Computed values

La$_{2}$Y$_{3}$Sc [#15]; r2SCAN meta-GGA; net spin moment: 0.00 μB per atom
TiCuSi [P-62m]; r2SCAN meta-GGA; net spin moment: 0.00 μB per atom
La$_{3}$Np$_{2}$O$_{10}$ [#2]; r²SCAN+U; net spin moment: 0.20 μB per atom
La$_{2}$AuIn$_{3}$ [#25]; r2SCAN meta-GGA; net spin moment: 0.07 μB per atom
Sc6MgMn2 [Immm]; r2SCAN meta-GGA; net spin moment: 0.00 μB per atom
Ba$_{3}$Sr$_{6}$Ag [#11]; r2SCAN meta-GGA; net spin moment: 0.00 μB per atom
Zn2FeTeO6 [P1]; r²SCAN+U; net spin moment: 0.00 μB per atom
MnAu$_{3}$ [#123]; r2SCAN meta-GGA; net spin moment: 0.00 μB per atom
Ta$_{2}$NbRuPt$_{2}$ [#51]; r2SCAN meta-GGA; net spin moment: 0.00 μB per atom
Hf$_{2}$MnAl [#123]; r2SCAN meta-GGA; net spin moment: 0.00 μB per atom
Cs$_{3}$Ce$_{3}$SnS$_{8}$ [#166]; r²SCAN+rVV10; net spin moment: 0.16 μB per atom
CuAsF$_{6}$ [#225]; r2SCAN meta-GGA; net spin moment: 0.00 μB per atom